Calculated properties

Q: What does r2SCAN+rVV10 give for AcFrMnSe3 in Cmcm?
A: The magnetic moment per atom is 0.00 μ_B/atom.

Task: estimate the DFT-r2SCAN result for F6MgNaRb2 in Fm-3m.
Answer: reflectivity at 450 nm 2 %, reflectivity at 550 nm 1 %, reflectivity at 633 nm 0.0 % and reflectivity at 650 nm 0.0 %

Task: estimate the DFT-r2SCAN result for Pt3Y4Zn in Imm2.
Answer: hyperbolic window width 0.00 eV and interband ε_2 averaged over 800–2500 nm 51

Task: estimate the r2SCAN+U shifted to the HSE06 gap result for F6HfV in Fm-3m.
Answer: energy at which direct absorption first reaches 10 per micrometre 4.28 eV, 589 nm absorption coefficient due to k-conserving transitions 0.00 per μm and photovoltaic efficiency limit of a 0.5 μm film from direct optical transitions 0.0 %